Simulation summary

1. Y₄NiRu₃Ga (space group #8): mBEEF (remark: doubtful: it includes the strain energy of another functional's geometry) mixing enthalpy with respect to C2/m Y₄Ni₄Ga and C2/m Y₄Ru₄Ga -0.459 meV/atom